crystal; case; theory; remark; Arrhenius desorption activation energy of the intact molecule at 250 °C [eV]; log10 of the first-order rate constant for molecular desorption in s⁻¹ at 150 °C; log10 of the first-order rate constant for molecular desorption in s⁻¹ at 250 °C; log10 of the first-order rate constant for molecular desorption in s⁻¹ at 350 °C
amorphous SiO2 with 4.1 OH per 100 Å² of surface; "bis(cyclopentadienyl)dihydridomolybdenum adsorbed on a full inhibitor layer of bis(dimethylamino)dimethylsilane (bound by SiMe2(NMe2)2 + H* → SiC4H12N* + C2H7N; 2.1 per nm²), slab cell with a surface area of 1.45 nm²"; transition-state theory on HSE06-D3(BJ)//r²SCAN+rVV10; "not checked against measurements; one patch of a glass that a learned potential made; the slab has a lower form; with estimated vibrations"; 0.76; 7.9; 9.7; 10.8